{"formula": "bcc Mo Σ7(321)[-111] symmetric tilt GB with F solute", "case": "interstitial solute, 2.69×10¹⁴ atoms/cm²", "xc": "r²SCAN", "smallest distance between an fluorine atom and any molybdenum atom [Å]": 2.16, "Bader charge on the fluorine solute [e]": -0.82, "normal expansion relative to the clean grain boundary [Å]": 0.22}